Simulation summary

Calculations on Sr2CdAlBi4 intermetallic (I-4m2) (-1.5% (001) biaxial strain) with TPSS yield an electronic density of states near the Fermi level (within about 0.2 eV) of 0.236 states/eV per atom.

Calculations on PtCu intermetallic (P3m1) (+2.25% (0001) biaxial strain) with RPBE yield an electronic density of states near the Fermi level (within about 0.2 eV) of 0.610 states/eV per atom.

Calculations on tungsten molybdenum nitride (WMoN2) (P-3m1) (+1.6% (0001) biaxial strain) with DFT-PBE yield an electronic density of states near the Fermi level (within about 0.2 eV) of 0.452 states/eV per atom, a mean Fermi velocity ⟨v_F⟩ of 7.032 10⁵ m/s, a total energy per atom referenced to zero strain of 9.960 meV/atom and an average in-plane normal stress (+ tensile, − compressive) of 9.833 GPa.

Calculations on BVSi2 (R3m) (at 8 GPa) with DFT-PBEsol yield an electronic density of states near the Fermi level (within about 0.2 eV) of 0.446 states/eV per atom and a mean Fermi velocity ⟨v_F⟩ of 4.689 10⁵ m/s.

With DFT-PBEsol, we obtain for a freestanding sheet of AlCrP2S6 an electronic density of states near the Fermi level (within about 0.2 eV) of 0.335 states/eV per atom, a spin polarization around the Fermi energy of -38.52 % and a highest spin moment of any atom of 1.576 Bohr magnetons.

Calculations on ThAu intermetallic (Cmcm) (+1.5% (001) biaxial strain) with DFT (LDA) yield an electronic density of states near the Fermi level (within about 0.2 eV) of 1.128 states/eV per atom and a mean Fermi velocity ⟨v_F⟩ of 3.202 10⁵ m/s.

With optB86b-vdW, we obtain for SiGe5C2 (P3m1) an electronic density of states near the Fermi level (within about 0.2 eV) of 0.210 states/eV per atom.

Calculations on Nb4AlSiC2 (Pm) (at 20 GPa) with DFT-PBEsol yield an electronic density of states near the Fermi level (within about 0.2 eV) of 0.369 states/eV per atom.

With PW91, we obtain for layered LiNiO2 (R-3m) an electronic density of states near the Fermi level (within about 0.2 eV) of 0.609 states/eV per atom, a mean Fermi velocity ⟨v_F⟩ of 1.580 10⁵ m/s, a spin polarization around the Fermi energy of 100 % and a highest spin moment of any atom of 0.797 Bohr magnetons.

Calculations on IrNi3GeSi3 (Pm) (+1.5% (001) biaxial strain) with optB86b-vdW yield an electronic density of states near the Fermi level (within about 0.2 eV) of 0.289 states/eV per atom.

Calculations on Cd2Bi intermetallic (P6/mmm) with DFT (LDA) (remark: doubtful) yield an electronic density of states near the Fermi level (within about 0.2 eV) of 0.543 states/eV per atom.

With DFT-r2SCAN, we obtain for MnFeNi (P3m1) an electronic density of states near the Fermi level (within about 0.2 eV) of 1.212 states/eV per atom and a mean Fermi velocity ⟨v_F⟩ of 2.898 10⁵ m/s.

Calculations on Zr2CTe (P6_3/mmc) with AM05 yield an electronic density of states near the Fermi level (within about 0.2 eV) of 0.246 states/eV per atom.

Calculations on Co3Mn intermetallic (Pm-3m) (+1% (001) biaxial strain) with DFT-r2SCAN (remark: doubtful) yield an electronic density of states near the Fermi level (within about 0.2 eV) of 1.917 states/eV per atom and a mean Fermi velocity ⟨v_F⟩ of 2.181 10⁵ m/s.

Calculations on a freestanding sheet of Re2SSe3 with PW91 yield an electronic density of states near the Fermi level (within about 0.2 eV) of 0.233 states/eV per atom.

With WC, we obtain for Ge2SbGaTe5 (P3m1) (+1.5% (0001) biaxial strain) (remark: doubtful) an electronic density of states near the Fermi level (within about 0.2 eV) of 0.258 states/eV per atom.